Calculated properties

With MACE-MPA-0 (machine-learned potential), we obtain for the (110) surface of M-type TaGdO4 (t_film = 9.6 Å) a surface energy per unit area of 1.1 J/m^2.

With rSCAN, we obtain for the (100) surface of SrAg2Te2 (strontium silver telluride) (No. 139) (t_film = 8.4 Å) (remark: doubtful: it includes the strain energy of another functional's geometry) a surface energy per unit area of 0.5 J/m^2.

Calculations on the (100) surface of Ir-Zn compound Ir3Zn (No. 139) (t_film = 7.6 Å) with DFT (r2SCAN) yield a surface energy per unit area of 2.6 J/m^2.

Calculations on the (11-20) surface of Al3InAs2Sb2 (No. 156) (t_film = 6.4 Å) with DFT (r2SCAN) yield a surface energy per unit area of 0.5 J/m^2.